Ti₅GeSi₂ (Fmmm), neutral Ge-on-Ti antisite (GeTi) (14-fold site), 32-atom cell, from the pure elements
functional: r²SCAN+SOC
remark: doubtful: it includes the strain energy of another functional's geometry
formation energy: 2.0 eV

scheelite-type yttrium orthovanadate (I4₁/a), neutral O vacancy defect (Va(O)), 24-atom cell, from the pure elements
functional: PBEsol
formation energy: 5.4 eV

Al₃NiIr₂Y₃ (P31m), neutral Y vacancy defect (VY), 27-atom cell, from the pure elements
functional: HSE06
remark: doubtful: it includes the strain energy of another functional's geometry
formation energy: 3.9 eV

NbTaHfN₃ (P3m1), neutral Hf vacancy defect (VHf) (site 1 of 2), 48-atom cell, from the pure elements
functional: PBEsol
formation energy: 1.9 eV